Computed values

Formula, Case, Functional, Remark, Result
4H-silicon carbide, "Gd_Si, 4H polytype, quasicubic silicon site, -1 charge state, without phonon-electron scattering, orientational average", PBEsol (partly with r²SCAN force constants) + T-matrix and Boltzmann transport, "the same calculation in r2SCAN missed its lab check on dopants that give free carriers; the defect's scattering is probably a little low; rough, as it's largely extrapolated to long waves; from a small supercell, whose images affect the defect strongly", phonon thermal conductivity at 300 K and a defect density of 1 × 10²¹ cm⁻³ 34.7 W/m-K
diamond (carbon), "B_i, charge -1, defect conc. 1E20 cm-3, w/o free-carrier scattering", PBEsol (partly with r²SCAN force constants) + T-matrix and Boltzmann transport, "the same calculation in r2SCAN missed its lab check on dopants that give free carriers; from a small supercell, whose images affect the defect strongly", "kL (T = 300 K, boundary scattering length 20 nm) 63.8 W/m-K; kL (T = 300 K, boundary scattering length 100 nm) 172 W/m-K; kL (T = 300 K, boundary scattering length 1000 nm) 366 W/m-K"